Computed values

Crystal; Method; Remark; κAF(300 K) [W/(m K)]; Thermal diffusivity α at 300 K [mm²/s]
amorphous germanium-antimony-tellurium (24 at.% Ge, 8 at.% Sb and 68 at.% Te); r²SCAN+rVV10; "a learned potential made the glass; this method failed its lab check; its conductivities tend to be low"; 0.132; 0.113
amorphous germanium-antimony-tellurium (8 at.% Ge, 36 at.% Sb and 56 at.% Te); r²SCAN+rVV10; "a learned potential made the glass; this method failed its lab check; its conductivities tend to be low"; 0.154; 0.132
amorphous Zn56Ge30W14 oxide; r²SCAN+rVV10; "a learned potential made the glass; this method failed its lab check; its conductivities tend to be low"; 0.631; 0.262
amorphous Hf65Si35 oxynitride with 50% N; r²SCAN+rVV10; "a learned potential made the glass; this method failed its lab check; its conductivities tend to be low"; 0.684; 0.297